Compound & Space group & measured & Theory & Result \\
\hline
InScAl2N4 & P3m1 & - & rVV10 & mean atomic volume 13.0 Å^3/atom \\
face-centered cubic titanium & - & Ti (fcc, Fm-3m): a = 4.116 Å (film, nanostructure, nanocrystalline, ECR plasma sputtered on NaCl, X-ray and electron diffraction); Ti (phase not stated): density = 4510 kg/m³ (100 K) & DFT (PBEsol) & mass density 4.792 g/cm3; average nearest-neighbor distance ⟨d$_{NN}$⟩ 2.863 Å; lattice constant a 4.048 Å; average nearest-neighbor distance at the 12-coordinate Ti site 2.863 Å \\